1. reactant complex of the gas-phase reaction Hf(CH3)2Cp2 + HOSiH2OSiH2OH → Hf(OSiH2OSiH2OH)(CH3)Cp2 + CH4, singlet; second reactant: a molecular model of a pair of neighbouring silanols; surface modeled: silica: PBE0-D3(BJ)//ωB97X-D3(BJ) (remark: not checked against measurements) ΔH(298 K) relative to separated reactants -30.2 kJ mol⁻¹
2. intermediate minimum on the potential energy surface for the gas-phase ligand exchange ZnCl₂ + Al(C₂H₅)₃ → Zn(C₂H₅)Cl + Al(C₂H₅)₂Cl, singlet, with both the old and the new bonds: PBE0-D3(BJ)//ωB97X-D3(BJ) (remark: not checked against measurements) ΔH(298 K) relative to separated reactants -109.4 kJ mol⁻¹
3. the reactant complex of the gas-phase protolysis NiCl2 + CH3OH → Ni(CH3O)Cl + HCl, triplet: r2SCAN-D4//ωB97X-D3(BJ) (remark: not checked against measurements) ΔH(298 K) relative to separated reactants -89.8 kJ mol⁻¹
4. reactant complex of the gas-phase reaction Hf(CH3O)3Cp + Si(NH2)4 → Hf(CH3O)2(NH2)Cp + Si(NH2)3(OCH3), singlet; second reactant: a molecular model of an amino group; surface modeled: silicon nitride: PW6B95-D3(BJ)//ωB97X-D3(BJ) (remark: not checked against measurements) ΔH(298 K) relative to separated reactants -53.8 kJ mol⁻¹
5. the reactant complex of the gas-phase insertion TiCpCl3 + SiH2 → Ti(SiH2Cl)CpCl2, singlet: PW6B95-D3(BJ)//ωB97X-D3(BJ) (remark: not checked against measurements) ΔH(298 K) relative to separated reactants -99.9 kJ mol⁻¹
6. post-reaction complex for the gas-phase ligand metathesis Zn(C₂H₅)₂ + AlI₃ → Zn(C₂H₅)I + Al(C₂H₅)I₂, singlet: r2SCAN-D4//ωB97X-D3(BJ) (remark: not checked against measurements) ΔH(298 K) relative to separated reactants -142.8 kJ mol⁻¹
7. the reactant complex of the gas-phase reaction MoCp2 + SiH3OH → MoH(OSiH3)Cp2, triplet; second reactant: a molecular model of a lone silanol, in its smallest model; surface modeled: silica: r2SCAN-D4//ωB97X-D3(BJ) (remark: not checked against measurements) ΔH(298 K) relative to separated reactants -29.1 kJ mol⁻¹
8. reactant complex of the gas-phase abstraction Ru(Me-amd)2(CO)2 + H → Ru(CH3NC(CH3)NCH2)(Me-amd)(CO)2 + H2, doublet; Me-amd: N,N'-dimethylacetamidinate: PBE0-D3(BJ)//ωB97X-D3(BJ) (remark: not checked against measurements) ΔH(298 K) relative to separated reactants -2.0 kJ mol⁻¹